DFT results

Compound, Space group, Method, Density of states N(E) averaged over approximately E_F ± 0.4 eV [states/eV per atom]
Ta3Nb4N7, Amm2, rev-vdW-DF2, 0.119